First-principles data

single Ir adatom at a B-type step on Ir(111) with 50% Si in the edge row, at every other site by transition-state theory on PBEsol with r2SCAN+rVV10's prefactor (remark: the same calculation in r2SCAN+rVV10 missed its lab check on barriers; the adatom is metastable, as it's lower once it enters or rearranges the surface; the added element's arrangement is assumed) => terrace hopping rate per path at 25 °C 230000 s⁻¹, terrace hopping rate per path at 100 °C 6.1e+06 s⁻¹, terrace hopping rate per path at 250 °C 2.6e+08 s⁻¹, terrace hopping rate per path at 400 °C 2e+09 s⁻¹
single Rh adatom at a B-type step on Rh(111) with 50% Al in the edge row, at every other site by transition-state theory on RPBE with PBEsol's prefactor (remark: the same calculation in r2SCAN+rVV10 missed its lab check on barriers; the adatom is metastable, as it's lower once it enters or rearranges the surface; the added element's arrangement is assumed; only a scale, as the barrier is under 3 kT) => terrace hopping rate per path at 400 °C 1.4e+11 s⁻¹